First-principles data

Q: What does HSE06 give for the fluorine-fluorine pair (F_O–Fᵢ) in α-quartz silicon(IV) oxide in P3₂21 (lowest-energy configuration for each charge state) (remark: the pair may not be bound; not checked against measurements)?
A: The variation in defect formation energy with Fermi level at the top of the valence band, charge state -2, isotropic volume change of -1.5% is 71 meV, the variation in defect formation energy with Fermi level at the top of the valence band, charge state -2, isotropic volume change of +1.5% is -78 meV, the E_form(ε_biax = -2%) − E_form(ε_biax = 0), (001) plane, q = -2, EF = EV is 189 meV, the E_form(ε_biax = +2%) − E_form(ε_biax = 0), (001) plane, q = -2, EF = EV is -186 meV, the ΔE_form (-1% strain, uniaxial stress ∥ [100], q = -2, EF at VBM, most stable orientation) is 38 meV and the ΔE_form (+1% strain, uniaxial stress ∥ [100], q = -2, EF at VBM, most stable orientation) is -75 meV.

Q: What does HSE06 on r2SCAN geometries give for an O atom (bonded to 2 Ga and 1 Zn; 2.37 Å from the defect) at an O vacancy holding two H (charge +2; as one H on metal and a hydroxyl; the missing O was bonded to 1 In and 2 Ga; nearest metals Ga at 1.7 Å, In at 2.2 Å, Ga at 2.5 Å, Zn at 3.0 Å and Ga at 3.5 Å) in InGaZnO₄ in a low-density amorphous state at 5.53 g/cm³ (remark: such values missed their lab check; a learned potential made the glass)?
A: The oxygen-17 quadrupolar coupling C_Q is 4.92 MHz.

Q: What does PBEsol ΔSCF on r2SCAN+rVV10 geometries give for a surface Si atom (bonded to 2 H and 2 Si; 0.1 Å above the adsorbate-free surface's top heavy atom) beside reacted AlHMe2 (inserted into a surface Si-Si bond) on Si(100)-(2×1), with one H on each dimer atom (coverage 0.85 per nm²) (remark: its lab check passed, but had no case like this; other products may be lower)?
A: The Si 2p3/2 XPS binding energy referred to the vacuum level of the surface before adsorption and calibrated to a single measured peak is 104.76 eV and the Si 2p3/2 core-level shift with respect to the substrate line is 0.77 eV.

Task: estimate the transition-state theory on optB88-vdW//r2SCAN+rVV10 result for tetrakis(dimethylamido)hafnium adsorbed on a full inhibitor layer of ethanethiol (bound by EtSH + OH* → C2H5S* + H2O; 3.3 per nm²), less one molecule per cell, on amorphous HfO2 with 6.7 OH per nm² (1.19 nm² cell) (remark: not checked against measurements; one patch of a glass that a learned potential made; with estimated vibrations).
Answer: kB T² d ln k_des/dT for molecular desorption at 250 °C 1.38 eV, lg(k_des/s⁻¹), molecular desorption, T = 150 °C 2.7, lg(k_des/s⁻¹), molecular desorption, T = 250 °C 5.8 and lg(k_des/s⁻¹), molecular desorption, T = 350 °C 7.9

Task: estimate the r2SCAN result for InP (F-43m) with O on 6.25% of the P sites (1.2×10²¹ cm⁻³) (periodic array of neutral dopants, at the undoped r2SCAN+rVV10 lattice, no spin-orbit coupling) (remark: not checked against measurements; its carriers are neither clearly free nor bound).
Answer: shift of the valence band maximum on doping, referenced to the host atomic cores -0.121 eV, retained spectral weight at the valence band maximum (VBM) 87 % and projection of the VBM state onto O 1.8 %

Q: What does r2SCAN+rVV10 on rescaled r2SCAN geometries give for chlorine trapped by the silicon vacancy in NiSi (nickel monosilicide) in Pnma (Cl coordinated by 6 Ni) (remark: not checked against measurements; the small cell strains the interstitial, raising its energy)?
A: The ZPE-uncorrected E_bind(Cl_i–vacancy) with attraction taken as positive is 4.07 eV and the Eb(Cl–vacancy) for interstitial Cl (positive = bound, incl. r²SCAN ZPE) is 4.06 eV.

Q: What does rev-vdW-DF2 give for the elementary step CH₂C(O)O* + O* → CHC(O)O* + OH* on Ru(101̄5) (remark: not checked against measurements)?
A: The ΔE_rxn (species adsorbed separately) is 0.36 eV.

Task: estimate the HSE06 result for Si on Al's site next to a vacancy of O in α-Al2O3 in R-3c (charge 0, spin 1/2, about C1 symmetry, nucleus: O with 1 Si at 1.78 Å and 3 Al at 1.86 to 2.03 Å, 1.78 Å from the atom with the most spin) (remark: this charge is never the stable one).
Answer: integrated p spin density inside the atomic PAW sphere 0.018 electrons

Q: What does r2SCAN+rVV10 on rescaled rev-vdW-DF2 geometries give for Ir(100) with one Ir atom 3.8 Å below the surface replaced by Mn (remark: the same calculation in rev-vdW-DF2 missed its lab check on pure metals; the real surface reconstructs, unlike this one)?
A: The substitutional defect formation energy E_f (μ_Mn from the isolated atom, μ_Ir from the elemental solid) is -4.24 eV.

Q: What does HISS give for interstitial C near the interface of SiO₂ with the polar 4H-SiC faces, (0001) and (000-1) (3.3 Å into the amorphous SiO2 from interface 1, the Si face, (0001), of 4H-SiC against SiO2, bonded to 1 O + 1 Si at charge +2, bonded to 1 O + 2 Si at charge -2) (remark: one site in one model; includes a wider rearrangement of the stack; the same calculation in HSE06 missed its lab check)?
A: The +2/+1 trap level above the valence band edge of 4H-SiC is 0.45 eV, the +1/0 trap level above the valence band edge of 4H-SiC is 0.94 eV and the 0/-1 trap level above the valence band edge of 4H-SiC is 3.05 eV.